[HSE06] Ca2Ti2SnO8 in C2/m, (110) surface, 10.5 Å film: CBM depth below vacuum = 2.3 eV
[HSE06] TaAs in I41md, Ca substituting for Ta, 1 in 18: calculated energy separation between the highest filled and lowest empty states = 0.000 eV